A neutral barium vacancy defect in Cu$_3$Ni$_2$Ba in Cmcm (vs. pure elements, 24 atoms/cell) was studied in r2SCAN, where its defect formation energy equals 2.51 eV.
Within LDA, the (10-10) surface of Ru4Pt in P63/mmc (9.4 Å film) is found to have a DOS within ~0.2 eV of E$_F$ of 1.312 states/eV per atom.
A neutral Ag-on-Zn antisite (next to 11 Zn) in HfAgZn14 in Amm2 (32-atom cell, from the pure elements) was studied in PBEsol, where its defect formation energy equals -0.13 eV.
RuPdSrGe$_2$ in I-4m2 was studied in PBEsol, where its DOS within ~0.2 eV of E$_F$ equals 0.351 states/eV per atom, its modulus of rigidity (Hill average) equals 59.45 GPa, its polycrystalline Young's modulus (Hill) equals 147.6 GPa, its second-order elastic constant C$_{11}$ equals 184.9 GPa, its second-order elastic constant C$_{12}$ equals 76.92 GPa and its second-order elastic constant C$_{13}$ equals 59.91 GPa.
the (101) CoCu$_2$Br$_4$ surface in I-42m (4.9 Å thick film) was studied in r2SCAN, where its ionization potential (IP) equals 5.63 eV.
Within r2SCAN+rVV10, a sheet of SnS2 in R-3m (1 layer) is found to have an ionization potential (IP) of 7.10 eV. Experimentally, SnS2 (P-3m1) has an ionisation energy of 6.44 eV (single crystal, 300 K, slight surface contamination, possible band bending, XPS).
Within HSE06, Pd$_2$Te$_3$ in R-3 is found to have a DOS within ~0.4 eV of E$_F$ of 0.409 states/eV per atom.
Within PBEsol, a neutral carbon vacancy defect (next to 3 Ta and 2 Ti) in TiTa$_3$C$_3$Si in Cm (vs. pure elements, 24 atoms/cell) is found to have a defect formation energy of 1.43 eV.
Within PBEsol, CoV$_{10}$ in C2/m is found to have a θ$_D$ from elastic constants of 385.7 K.
Within r2SCAN, the (110) AlZnCuNi surface in P4mm (6.1 Å thick film) is found to have a work function of 4.76 eV.
Within r2SCAN, a neutral phosphorus-on-aluminum antisite (site 1 of 3) in Al$_3$In$_3$P$_2$Sb$_4$ in P1 (vs. pure elements, 24 atoms/cell) is found to have a defect formation energy of 2.24 eV.
Within r2SCAN, Tl substituting for Cd in chalcopyrite CdSiAs2 in I-42d (25% Tl) is found to have a calculated energy gap between occupied and unoccupied states of 0.000 eV.
A neutral zinc vacancy defect (site 4 of 5) in Zn$_5$MgS$_3$Te$_3$ in P3m1 (vs. pure elements, 36 atoms/cell) was studied in r2SCAN+D4, where its defect formation energy equals 2.28 eV.
Within PBEsol+DMFT, the (001) surface of NbSi in P213 (5.0 Å film) is found to have a largest long-lived d-shell local moment in the paramagnetic state of 0.158 μB, a max. d-shell μ$_{inst}$ of 1.745 μB and a mass enhancement m*/m of 1.099.
Within HSE06, Al$_2$InP$_2$As in P6$_3$mc is found to have a ΔH$_f$ of -0.53 eV/atom.
the (11-20) ZnSrOTe surface in P6$_3$mc (4.2 Å thick film) was studied in HISS (remark: doubtful: it includes the strain energy of another functional's geometry), where its surface energy σ equals 0.41 J m-2.